Computed values

Compound, Symmetry, Case, Method, Remark, Result, lab value
L12 HfIr3, -, -, "r2SCAN, from the Fermi surface", -, mean free-carrier plasma frequency ω_pl 5.94 eV, -
(10-1)-oriented monoclinic Sc6Se5S surface, C2/m, -, r²SCAN, -, work function φ 2.94 eV, -
Cu2B2SeS3, C2, -, DD-r2SCANH with spin-orbit coupling, -, calculated bandgap 2.60 eV, -
Cd2ZnSe3, Imm2, -, an optimally tuned hybrid (PBE-based), -, tuned percentage of short-range HF exchange 34.2 %; spread Ω of the Wannier function used in the optimal tuning 2.97 Å², -
Mg4Rh7Ge6, Im-3m, -, r²SCAN, -, enthalpy of formation -0.59 eV per atom, -
orthorhombic copper scandium sulfide CuScS2, Pnma, -, r²SCAN, -, enthalpy of formation -1.48 eV per atom, -
Er2CuGa, P4/mmm, (102) surface, r²SCAN, -, work function φ 3.57 eV, -
ZrNiGe2, P4/nmm, "(112) surface, no spin", GGA-PBEsol, -, work function φ 4.39 eV, -
cubic cadmium molybdenum selenide Cd31MoSe32, Pm-3m, -, r²SCAN, the magnetic order is undecided, net magnetic moment μ 0.05 μ_B/atom, -
(10-14)-oriented rhombohedral La2CSe surface, R-3m, slab: large, the study of adsorption in HSE06 (starting from r2SCAN's structures), -, E_ads(Cl) from HSE06 -1.64 eV, -
cubic intermetallic RuPt8Ga7Sn8, F-43m, -, r²SCAN, -, enthalpy of formation -0.47 eV per atom, -
SrAl2O4, P21, "neutral O vacancy, O-rich", r²SCAN, -, energy of formation 6.48 eV, -
PbHfO3, I4/m, (120) surface, r²SCAN, -, surface energy 0.39 J m⁻², -
monoclinic Ag2Ga2Se3S, C2, nitrogen dopant on a selenium site (N_Se), "the study of a defect (r2SCAN, against HSE06's band edges)", -, "defect formation energy for a midgap Fermi level, minimized over the allowed atomic chemical potentials 2.54 eV", -
hexagonal GaTi4N3H2, P6_3/mmc, no spin, r²SCAN, -, V/N 9.2 Å³ per atom, -
K2Ag4Se3, C2/m, -, r²SCAN, -, net magnetic moment μ 0.00 μ_B/atom, -
(120)-oriented tetragonal hafnium germanide Hf3Ge surface, P4_2/n, -, r²SCAN, -, surface energy 1.93 J m⁻², -
(100)-oriented monoclinic strontium scandium ruthenium oxide Sr2ScRuO6 surface, C2/m, -, "band alignment (HSE06, as a correction to r2SCAN+rVV10)", from the mean of two faces 1.8 eV apart; about 1.6 eV less on a face of like energy, HSE06 CBO vs. InP at the lowest-energy facet 0.80 eV, -
hexagonal intermetallic Hf5NiSn3, P6_3/mcm, -, LDA, -, modulus of elasticity in shear 69 GPa; Young modulus 178 GPa, -
(211)-oriented cubic titanium platinum antimonide Ti6PtSb surface, Pm-3, -, r²SCAN, -, work function φ 3.74 eV, -
trigonal strontium zinc nitride SrZn2N2, P-3m1, -, r²SCAN, -, net magnetic moment μ 0.00 μ_B/atom, -
tetragonal intermetallic Rh2Ir3, I4/mmm, -, r²SCAN, -, modulus of elasticity in shear 207 GPa; Young modulus 516 GPa, -
monoclinic strontium vanadium manganese antimonide Sr8VMn15Sb16, Cm, -, r2SCAN+rVV10, -, modulus of elasticity in shear 27 GPa; Young modulus 67 GPa, -
tetragonal intermetallic W8Cr, I4/mmm, dilute Nb impurity, r²SCAN, -, Nb solution enthalpy -0.70 eV; ΔH_sol(Nb) at saturation -0.40 eV; lattice volume change per dissolved niobium atom 5.7 Å^3, -
C15 HfCr2, -, -, GGA-PBEsol, -, V/N 14.3 Å³ per atom, -
tetragonal Al2TeS2, I4_1md, -, HSE, -, calculated bandgap 3.53 eV, -
Mg2Pb, Fm-3m, -, r²SCAN, -, enthalpy of formation -0.17 eV per atom, "formation enthalpy = -52.7 kJ/mol (fluorite, 298 K)"
MgZnS2, Pna21, -, r²SCAN, -, calculated E_g^dir 3.49 eV, -
orthorhombic titanium rhodium silicide TiRhSi, Pnma, -, "r2SCAN, Reuss's bound at 300 K", -, r2SCAN Reuss-averaged bulk modulus at 300 K 193.5 GPa, -
MnB, Cmcm, -, r²SCAN, -, modulus of elasticity in shear 197 GPa; Young modulus 469 GPa, -
(0001)-oriented rhombohedral rubidium tantalum oxide Rb8Ta6O19 surface, R-3, -, r²SCAN, -, VBM depth below vacuum 5.20 eV, -
tetragonal AuIn7Te4Se16, I-4, -, r2SCAN+rVV10, -, enthalpy of formation -0.38 eV per atom, -